[PBEsol] MoGe2 in Pnma, (001) face, 12.8 Å thick film: work function φ = 4.02 eV
[PBE] ordered Hf0.5Zr0.25Ti0.25S2, neutral S-site vacancy (VS) (next to 2 Hf and 1 Ti) in a sheet, 36-atom supercell: work function φ = 5.08 eV